isolated neutral Sc–Ta atom pair, lowest electronic state found, head-on collision, by centre-of-mass energy by scalar-relativistic LDA (remark: not checked against measurements) => distance of closest approach (at 300 eV) 0.834 Å, distance of closest approach (at 1000 eV) 0.612 Å, distance of closest approach (at 3000 eV) 0.4374 Å
interstitial O in non-crystalline In-Ga oxide of metal ratio In:Ga = 1:5, at a site where it rests at charge 0 as a peroxide ion, with O bonded to Ga at 1.88 Å, Ga at 1.96 Å, and O bonded to Ga at 1.87 Å, Fermi level at the conduction band minimum, against ½O2 by HISS (remark: a learned potential made the glass; not checked against measurements, and a related check on crystals missed; one site in one model) => formation energy (charge 0) 1.09 eV, formation energy (charge -2) -2.00 eV
gaseous Ir(CO)4⁺, singlet, cation of: tetracarbonyliridium by ωB97X-D3(BJ) => Hirshfeld charge on the Ir atom 0.12 e, Hirshfeld charge on each carbonyl ligand 0.22 e
rutile TiO2 with 1 V for Ti and 1 N for O in 8 formula units, lowest arrangement found, stress-free, space group Cm, the ideal rutile cell's axes a ≤ b by r2SCAN+rVV10 (remark: not checked against measurements) => lattice constant a 4.596 Å, lattice constant b 4.596 Å, lattice constant c 2.944 Å, volume per formula unit 31.10 Å³, largest deviation of a cell angle from 90° 0.9 degrees
SiO2(101) (α-cristobalite, 4.9 F nm⁻²), surface Si atom (bonded to 4 O; 2.4 Å below the surface's top heavy atom; one of 4 alike) by PBEsol ΔSCF on r2SCAN+rVV10 geometries (remark: its lab check passed, but had no case like this) => core-level Si 2p3/2 binding energy (from the vacuum level, calibrated to one measured line) 109.54 eV, core-level Si 2p3/2 binding-energy shift (relative to the substrate's own line) 0.04 eV
SiF4 adsorbed on fluorinated monoclinic ZrO2(-111), with 18.0 F per nm², coverage 0.75 per nm², intact by HSE06-D3//r2SCAN+rVV10 (remark: not checked against measurements; the surface is metastable, as it has a lower form) => adsorption energy (negative if bound) -0.42 eV
gas-phase dissociative ionization e⁻ + GeMe3F → GeMe2F + CH3⁺ + 2 e⁻ by r2SCAN-D4//ωB97X-D3(BJ) (remark: not checked against measurements) => thermochemical threshold energy at 0 K 13.35 eV
4H-SiC in P63mc, N_i, net spin 1 μB at charge 0 and 0 μB at charge -1, in a metastable form at charge 0 by DD-r2SCAN => mass-weighted displacement ΔQ between the charge states (0/-1) 4.49 amu^½ Å, largest displacement of an atom between the charge states (0/-1) 0.58 Å
dissociation of SiHBrI2⁻ into SiHI2⁻ and Br in the gas phase by ωB97M-V//ωB97X-D3(BJ) (remark: not checked against measurements) => dissociation energy at 0 K 2.21 eV
clean Co(0001), reaction [C2H3O2]* + MoCl5 → Cl* + [C2H3O2]MoCl4* at a full inhibitor layer of acetic acid (bound by AcOH → C2H3O2* + ½ H2; 6.8 per nm²), less one molecule per cell,, 1.47 nm² cell, gas at 10 Pa by transition-state theory on rev-vdW-DF2//r2SCAN+rVV10 (remark: not checked against measurements; from a constrained structure, not a true saddle; the adsorbed precursor is ionized, so this holds only at about one per cell; the rate leaves out the wait in a deeper state, so may be far too fast; the top may be a constrained point on the way into the layer; with estimated vibrations) => log10 of the rate constant of the reaction from the adsorbed state in s⁻¹ (400 °C) 10.2
bare Mo(110), C atom (bonded to O and Ru, and to 3 Mo of the surface) of intact adsorbed RuCpEt(CO)2, coverage 0.89 per nm² by PBEsol ΔSCF on r2SCAN+rVV10 geometries (remark: not checked against measurements) => core-level C 1s binding-energy shift (relative to C bonded to O and Ru in gaseous RuCpEt(CO)2, after adding the adsorbate-free surface's work function) -3.00 eV
cubic BAs, P_B, charge +2, no free-carrier scattering, 1e20 defects/cm³ by r2SCAN + T-matrix and Boltzmann transport (remark: this method missed its lab check on dopants that give free carriers) => mean phonon-defect scattering rate (1.5 THz) 0.062 ns⁻¹, mean phonon-defect scattering rate (2 THz) 0.23 ns⁻¹, mean phonon-defect scattering rate (3 THz) 2.0 ns⁻¹, mean phonon-defect scattering rate (4 THz) 25 ns⁻¹, mean phonon-defect scattering rate (6 THz) 39 ns⁻¹, mean phonon-defect scattering rate (8 THz) 15 ns⁻¹
amorphous In-Ga-Zn oxide (In:Ga:Zn = 1:3:6), Zn atom (neighbours O at 1.91, 1.93 and 1.98 Å; nearest metal Zn at 2.87 Å; 3.93 Å from the defect) at an O vacancy holding one H (charge 0; as H on metal; the missing O was bonded to 1 Ga and 3 Zn; nearest metals Zn at 1.8 Å, Ga at 1.9 Å, Zn at 2.2 Å, Zn at 2.7 Å and Zn at 3.5 Å) by LAK on r2SCAN geometries (remark: not checked against measurements; a learned potential made the glass; it may ionize in a larger cell; the isotropic part lacks core polarization; this form is never the stable one in HSE06) => isotropic ⁶⁷Zn hyperfine coupling 55.8 MHz, principal ⁶⁷Zn hyperfine value (smallest in size) 50.2 MHz, principal ⁶⁷Zn hyperfine value (middle in size) 52.5 MHz, principal ⁶⁷Zn hyperfine value (largest in size) 64.6 MHz
a-In-Ga-Zn-O (In:Ga:Zn = 2:1:1) containing an H_i defect, charge +1, as a hydroxyl whose O is bonded to Zn at 2.06 Å, In at 2.22 Å, In at 2.29 Å, with the next O 1.47 Å from H by r²SCAN (remark: a learned potential made the glass; this method's wavenumbers just missed their lab check) => harmonic O-H stretch wavenumber 2314 cm-1, O-H bond length 1.040 Å, Bader charge of H 0.62 e
the gas-phase ion-pair formation e⁻ + W(CO)3(PH3) → W(CO)3⁻ + PH3⁺ + e⁻ by ωB97M-V//ωB97X-D3(BJ) (remark: not checked against measurements) => thermochemical threshold energy at 0 K 9.69 eV
a free-standing (-111) film of 5 cation layers cut from monoclinic (P21/c) HfO2, with 1 × (O replaced by 2 Cl) on each face per 44 Å² cell by LDA on r2SCAN+rVV10 geometries (remark: not checked against measurements) => surface energy (mean of both faces, relative to the crystal and free HCl and H2O at 0 K) 0.56 J/m², energy relative to the bulk monoclinic (P21/c) phase and free HCl and H2O at 0 K 152.2 meV per cation, energy change from the bare film (per O replaced by 2 Cl, taking up HCl and giving off H2O, negative if favorable) -2.275 eV, magnitude of the difference between its faces' vacuum levels 0.00 eV